First-principles data

At the r2SCAN+rVV10 level, a polar o-phase (Pca21) Hf0.5Zr0.5O2 (011) film with 8 layers of metal ions and vacuum on both sides (Ps along c, interleaved Hf and Zr atomic layers, double-sided HCl adsorption, 3 per side per 37 Å² cell) (remark: not checked against measurements; it may have no barrier to the lower form; only metastable) shows a ratio of mid-film to bulk polar displacement along the bulk polar direction of 46 %, a magnitude of the in-plane relative cation–anion displacement in the middle of the slab of 0.136 angstrom and a relative cation–anion displacement at the centre of the film (positive for cations shifted towards the positive surface) of 0.051 angstrom.
According to HSE06 hybrid DFT, a substitutional Se impurity at the O site in α-alumina (R-3c, rhombohedral) (charge +1, spin 1/2, about C2 symmetry, nucleus: Al with 5 O at 1.76 to 2.12 Å and 1 Se at 2.33 Å, 2.33 Å from the atom with the most spin, mean of 2 alike) (remark: this charge is never the stable one) has a quadrupole coupling constant CQ(²⁷Al) of -9.18 MHz, an asymmetry parameter of the electric-field-gradient (EFG) tensor of 0.67, a ∫(ρ↑ − ρ↓) dV over the atom's Voronoi cell of 0.023 electrons, an integrated s spin density inside the atomic PAW sphere of 0.001 electrons, a l = 1 component of the spin population in the atom's PAW sphere of 0.005 electrons and a d-projected spin magnetization within the atom's PAW sphere of 0.004 electrons.